Task: estimate the r2SCAN result for a Ga atom (bonded to 4 O; 3.24 Å from the defect) at an O vacancy (charge 0; the missing O was bonded to 3 In; nearest metals In at 1.8 Å, In at 1.9 Å, In at 2.3 Å, Ga at 3.2 Å and Zn at 3.6 Å) in a-InGaZnO4 at a low density of 4.75 g/cm³ (remark: not checked against measurements; a learned potential made the glass; with the core hole its sign may differ).
Answer: initial-state gallium 1s core-electron binding energy minus its mean value in the film without defects -0.09 eV and Ga 1s binding energy shift without final-state effects, relative to the same atom in the absence of the defect 0.05 eV

Task: estimate the r2SCAN result for a Ga atom (with a share of the trapped electrons; neighbours O at 1.88, 1.91 and 1.95 Å; nearest metal Ga at 2.51 Å; 3.58 Å from the defect) at interstitial H (charge -1; as a hydroxyl; nearest metals Ga at 2.4 Å, Ga at 2.6 Å, Ga at 2.7 Å, Ga at 2.8 Å and Ga at 2.9 Å) in amorphous Ga2O3 (remark: not checked against measurements; a learned potential made the glass; metals trap two of the electrons, and in HSE06 such forms are almost never as stable as charge +1; includes a lasting rearrangement of the glass; without the cell's charged background, about 0.2 eV higher per unit of positive charge; with the core hole its sign may differ).
Answer: initial-state gallium 1s core-electron binding energy minus its mean value in the film without defects 0.20 eV and Ga 1s binding energy shift without final-state effects, relative to the same atom in the absence of the defect 0.34 eV